S1 Se3 Sn4 (Pmn2_1, #31); r2SCAN+rVV10; formation energy -0.44 eV atom⁻¹
Y5SbTe4 (I4/mmm); r2SCAN; formation energy -1.52 eV atom⁻¹
Bi2 Se4 Sn1 (R-3m, #166); vdW-DF3-opt2; formation energy -0.41 eV atom⁻¹
Ga1 O6 Te1 Y1 (P-31c, #163); r2SCAN; formation energy -2.26 eV atom⁻¹
Ba5 Bi3 O1 (I4/mcm, #140); HSE06; formation energy -1.48 eV atom⁻¹
Bi1 Ga1 Ge2 (I-42d, #122); r2SCAN+rVV10; formation energy 0.11 eV atom⁻¹
Zn2Ge2As3P (C2); r2SCAN; formation energy -0.24 eV atom⁻¹
Al3 B1 C3 (P6_3/mmc, #194); r2SCAN+rVV10; formation energy -0.21 eV atom⁻¹
Ba2 La1 Ni3 O7 (Pmmm, #47); r2SCAN; formation energy -2.17 eV atom⁻¹
Hf2 Ir1 Mn3 (R-3m, #166); r2SCAN; formation energy -0.49 eV atom⁻¹
Ag3Te2 (P-421m); r2SCAN; formation energy -0.07 eV atom⁻¹
gold diantimonide (Pa-3, #205); r2SCAN; formation energy -0.06 eV atom⁻¹ [observed: formation enthalpy -19.5 kJ/mol (298 K)]
Pd1 Pt4 Y1 (F-43m, #216); r2SCAN; formation energy -0.75 eV atom⁻¹
Ba2 O3 Pd1 (Immm, #71); rev-vdW-DF2; formation energy -2.16 eV atom⁻¹
Ge2 Rh4 Y1 (Pnma, #62); r2SCAN; formation energy -0.79 eV atom⁻¹
Al2 Mo1 O6 (P4_2/mnm, #136); HSE06; formation energy -2.52 eV atom⁻¹